Calculated properties

Mo₃ReS₆Se₂ in Pmm2, No. 25, neutral Mo vacancy (next to 2 S and 4 Se), supercell of 24 atoms by DFT-LDA => density of electronic states g(E) within roughly 0.4 eV on either side of the Fermi level 0.587 states/eV per atom
BaTa₆O₁₆ in Amm2, No. 38, P at the O position (site 4 of 10), 1/32 substitution by GGA-PBEsol => total spin magnetic moment of the cell 1 Bohr magnetons, maximum local spin moment 0.438 Bohr magnetons
Pd₂Au₃In in Fddd, No. 70 by r²SCAN => lattice parameter a 5.810 Å, lattice parameter b 8.146 Å, cell length c 17.22 Å
MgLaZn₂In(100) surface in I4̄m2, No. 119, d_slab = 8.8 Å by MS0 (remark: doubtful: it includes the strain energy of another functional's geometry) => surface energy 1.09 J/m²